α-Ga2O3 (R-3c) with Ta on 3.12% of the Ga sites (1.3×10²¹ cm⁻³), periodic array of neutral dopants, at the undoped r2SCAN lattice, site symmetry 1, no spin-orbit coupling / TASK on r²SCAN geometries (remark: not checked against measurements; another form is close in energy, and other methods may prefer it; dopant states pin the Fermi level, so the carrier count is an estimate) / average energy of the third-lowest majority-spin Ta-d-derived state in the conduction band, referenced to the valence band maximum 5.99 eV / bottom of the third-lowest majority-spin Ta d level in the conduction band (above the valence band edge) 5.95 eV / top of the third-lowest majority-spin Ta d level in the conduction band (above the valence band edge) 6.01 eV / third-lowest majority-spin Ta-d level occupancy in the conduction band 0.0 % / share on Ta of the third-lowest majority-spin Ta d level in the conduction band 71 %